Computed values

DFT-r2SCAN predicts that CGa2S (I-42d) has a calculated density of 4.830 g/cm^3, an average distance from each atom to its closest neighbor of 2.086 Å, a unit-cell parameter a of 5.072 Å, a unit-cell edge length c of 9.810 Å and a mean distance d_avg of the 2 nearest atoms from the Ga site of 1.977 Å.

DFT-PBEsol predicts that Pb4SSeTe2 (R3m) has a lowest Γ-point phonon frequency excluding acoustic modes (imaginary reported as negative) of 26.68 cm-1.

DFT-r2SCAN predicts that CaNO2Ta (P4mm) has a mean atomic volume of 13.4 Å3/atom.

DFT-r2SCAN predicts that Ge4NiPt3Zr4 (R3m) has a mh* (harmonic average over directions) of 0.458 m_e.